Calculated properties

Formula	Case	Theory	Remark	log10 of the reaction rate per free site (s⁻¹) from the gas at 1 Torr and 150 °C	log10 of the reaction rate per free site (s⁻¹) from the gas at 1 Torr and 250 °C	log10 of the reaction rate per free site (s⁻¹) from the gas at 1 Torr and 350 °C	log10 of the rate constant (s⁻¹) from the adsorbed state at 150 °C	log10 of the rate constant (s⁻¹) from the adsorbed state at 250 °C	log10 of the rate constant (s⁻¹) from the adsorbed state at 350 °C
amorphous SiO2 with 1.4 free OH per nm²	ligand transfer O* + BF3 → O-BF2* + F*, which hands F to a top Si atom (originally bonded to 4 O), lateral cell area of 1.45 nm²	transition-state theory on rev-vdW-DF2//r²SCAN+rVV10	not checked against measurements; one patch of a glass that a learned potential made; the site is in a strained three-membered ring; the surface is metastable, as it has a lower form	1.2	1.2	1.2	8.3	9.0	9.5